Computed values

Calculations on an O atom (bonded to 1 In, 1 Ga and 1 Zn; to 1 In, 1 Ga and 2 Zn without the defect; 2.51 Å from the defect) at an O vacancy (charge 0; the missing O was bonded to 3 In and 1 Ga; nearest metals In at 1.5 Å, In at 2.1 Å, Ga at 2.5 Å, In at 2.8 Å and Ga at 3.5 Å) in amorphous InGaZnO4 with r2SCAN (remark: not checked against measurements; a learned potential made the glass; with the core hole its sign may differ) yield an initial-state O 1s core-level binding energy shift relative to the O average in the defect-free film of 0.02 eV and an initial-state O 1s core-level binding energy shift relative to the same atom in the defect-free structure of 0.23 eV.